Simulation summary

rSCAN gives a neutral native Si interstitial in cubic PtIrSi [F-43m, cubic] (48-atom host supercell) a near-Fermi-level density of states (DOS, window half-width ≈ 0.4 eV) of 0.230 states/eV per atom.

rMS-RPBEl predicts that a substitutional In impurity at the Pd site (site 2 of 3) in orthorhombic Pd3PtLa4 [Pmm2, orthorhombic] (with 16.7% indium) has a near-Fermi-level density of states (DOS, window half-width ≈ 0.4 eV) of 0.748 states/eV per atom.

HSE06 gives the (110) tetragonal CaSr8 surface [I4/mmm, tetragonal] (17.6 Å thick) an electron work function of 2.58 eV.

TM predicts that Cd2HgS3 [Cmc21] (remark: doubtful: it includes the strain energy of another functional's geometry) has a formation energy per atom of -0.44 eV/atom.

LDA predicts that Sb substituting for Ta (site 2 of 2) in Ta2NbWS8 [P3m1] (1 in 6) has a near-Fermi-level density of states (DOS, window half-width ≈ 0.4 eV) of 0.475 states/eV per atom.

HSE06 gives Br substituting for Cl (2-fold site) in H8CdCuO4Cl4 [P-1] (1 in 12) (remark: doubtful) a calculated maximum gap around the Fermi energy of 3.136 eV.

rev-vdW-DF2 predicts that a sheet of orthorhombic GeS [Pnma] (1 layer) (remark: doubtful: it relaxed to a cell whose proportions differ from the given one's by over 8%) has a cleavage energy of 0.50 J m-2.

PET-MAD-S 1.6 (machine-learned potential) gives the (001) orthorhombic In2PtSc surface [Cmcm, orthorhombic] (15.1 Å thick) a surface energy of 1.18 J m-2.